Computed values

| Crystal | Symmetry | Method | Result |
|---|---|---|---|
| double perovskite CoSr2TeO6 | - | PBE+U | formation energy per atom -2.34 eV/atom |
| NiFe2Co | P4mm | DFT (PBE) | volume 11.3 Å³ per atom |